When the (114) tetragonal Mg₃In₄Ga surface (I4/mmm, tetragonal) is calculated with r2SCAN, the work function is 3.87 eV. When orthorhombic MgBeAlF₇ (Cmce, orthorhombic) is calculated with HSE06, the formation energy is -3.58 eV per atom. When tetragonal Fe₃Co₄Al (P4/mmm, tetragonal) is calculated with r2SCAN, the shear modulus is 122 GPa and the Young's modulus is 305 GPa. When rhombohedral HfTa₂C₂ (R3̄m, rhombohedral) is calculated with PBEsol, the volume is 13.0 Å³ per atom. When orthorhombic MgInPSe (Pmn2₁, orthorhombic) is calculated with r2SCAN+rVV10, the density is 3.99 g/cm³, the energy above competing phases is 63 meV/atom and the cohesive energy is 3.52 eV/atom. We ran r2SCAN on He at an interstitial site in tetragonal Ca₂Sc₈Pt₉ (I4/mmm, tetragonal) and found that its binding energy of one added He atom is -1.15 eV, its volume that one added He atom takes up is 5.4 Å³ and its change of the cell's net moment with one He atom added is 0.00 μB. When the (14-50) surface of Ti6TaRu7 (R-3) is calculated with r2SCAN, the work function is 4.58 eV. When CoPS (pyrite-type derivative) is measured, the density is 5.08 g/cm³ (298 K, tetragonal, X-ray density). We ran r2SCAN+rVV10 on CoPS (P213) and found that its density is 5.17 g/cm³, its energy above competing phases is 13 meV/atom and its cohesive energy is 4.50 eV/atom. When hexagonal Ti₂TaAu₂N₂ (P6₃/mmc, hexagonal) is calculated with r2SCAN, the formation energy is -1.02 eV per atom. We ran r2SCAN on the (010) monoclinic MgZn₂O₃ surface (P2₁/c, monoclinic) and found that its surface energy is 0.88 J/m². When the (110) cubic CaPb₃ surface (Pm3̄m, cubic) is calculated with r2SCAN, the work function is 3.61 eV. When the (100) cubic Nb₆PdAu surface (Pm3̄, cubic) is calculated with r2SCAN, the surface energy is 2.39 J/m². We ran HSE06 on monoclinic CaSiS₃ (C2/c, monoclinic) and found that its computed least direct gap is 3.66 eV. When Li24Hf12AsN23 (P31m) is calculated with r2SCAN, the formation energy is -1.31 eV per atom. We ran r2SCAN on the (331) L21 Ir₂MnAl surface and found that its surface energy is 2.54 J/m². We ran r2SCAN on tetragonal Mn₂IrAu (P4/nmm, tetragonal) and found that its shear modulus is 70 GPa and its Young's modulus is 182 GPa. When the (112) monoclinic Cr₃RuO₆ surface (C2, monoclinic) is calculated with r2SCAN (remark: may be polar), the surface energy is 1.93 J/m². We ran r2SCAN+U on orthorhombic BaFeSi₃O₉ (Ama2, orthorhombic) and found that its net magnetic moment is 0.00 μB per atom. We ran r2SCAN on the (100) surface of Ir3O7 (C2/c) and found that its adsorption energy of H2O by r2SCAN is -1.73 eV, its adsorption energy of NH3 by r2SCAN is -2.42 eV and its adsorption energy of H2O less that of NH3 by r2SCAN is 0.69 eV. When the (010) monoclinic Dy₂MgGeO₆ surface (P2₁/c, monoclinic) (against: GaAs) is calculated with HSE06, as a correction to r2SCAN (remark: 4f levels left out), the ionisation energy by HSE06 is 7.79 eV and the electron affinity by HSE06 is 1.08 eV. When monoclinic NaAgAl₂O₄ (Pc, monoclinic) is calculated with HSE06, the computed least direct gap is 3.85 eV and the computed band gap with spin-orbit coupling is 3.24 eV. We ran r2SCAN+rVV10 on tetragonal Ac₃GeTe₂ (I4/mmm, tetragonal) and found that its bulk modulus is 54 GPa. We ran r2SCAN on the (111) cubic Ca₄MgNi surface (F4̄3m, cubic) (alternative termination, non-spin-polarized) and found that its surface energy is 0.63 J/m². We ran r2SCAN on α-PdSn₂ and found that its density is 8.72 g/cm³, its energy above competing phases is 7 meV/atom, its cohesive energy is 3.87 eV/atom and its states at Fermi level is 0.34 per eV per atom.